Calculated properties

Formula, Space group, Functional, Remark, Top optical phonon [cm⁻¹]
ZrNbCl6, Fm-3m, PBE, without LO-TO splitting, 380
MnCo2, Fd-3m, PET-OMat-S (machine-learned potential), without LO-TO splitting, 392
Fe6PtNi, P4/mmm, SevenNet-0 (machine-learned potential), doubtful: it relaxed to a cell whose proportions differ from the given one's by over 8%; without LO-TO splitting, 259
Al4Bi2AsSb, P-42m, LDA, without LO-TO splitting, 349